First-principles data

According to r2SCAN, an O atom (bonded to 2 In and 2 Zn; 3.88 Å from the defect) at interstitial H (charge +1; as a hydroxyl; nearest metals Ga at 2.3 Å, In at 2.5 Å, In at 2.8 Å, In at 3.1 Å and Zn at 3.2 Å) in amorphous InGaZnO4 cooled from the melt at 3 K/ps (remark: not checked against measurements; a learned potential made the glass; without the cell's charged background, about 0.2 eV higher per unit of positive charge; with the core hole its sign may differ) has an initial-state contribution to the O 1s binding energy shift from the average over O atoms in the defect-free film of 0.41 eV and an O 1s binding energy shift in the initial-state approximation, relative to the same atom without the defect of 0.04 eV.